Y3Pt4Ge4 (C2/m, no. 12), neutral Pt-site vacancy, 33-site supercell, all Δμ = 0 relative to the elemental phases by r2SCAN => defect formation energy 1.82 eV
Mo5CuAl2 (P-4m2, no. 115), neutral Cu-site vacancy, 32-site supercell, all Δμ = 0 relative to the elemental phases by HSE06 (remark: doubtful: it includes the strain energy of another functional's geometry) => defect formation energy 1.46 eV
Y5Bi4S (I4/m, no. 87), neutral Bi-site vacancy, 30-site supercell, all Δμ = 0 relative to the elemental phases by MACE-MPA-0 (machine-learned potential) => defect formation energy 2.79 eV
GeSi5 (C2), neutral Si-on-Ge antisite, 48-atom cell, Ge-rich by SCAN (remark: doubtful: it includes the strain energy of another functional's geometry) => defect formation energy -0.07 eV
MnNiZn6 (P4/mmm, no. 123), neutral Zn-site vacancy (site 2 of 2), 32-site supercell, all Δμ = 0 relative to the elemental phases by r2SCAN => defect formation energy 1.05 eV
Sc2Ru3In (Cmmm, no. 65), neutral In-on-Sc antisite, 24-site supercell, all Δμ = 0 relative to the elemental phases by r2SCAN => defect formation energy 1.14 eV
Na2ScAgF6 (R3, no. 146), neutral Na-site vacancy (site 2 of 2), 30-site supercell, all Δμ = 0 relative to the elemental phases by r2SCAN => defect formation energy 4.86 eV
Ca2FeIrO6 (C2/m), neutral Fe vacancy, 40-atom cell, from the pure elements by PBEsol (remark: not the ground state; doubtful) => defect formation energy 3.63 eV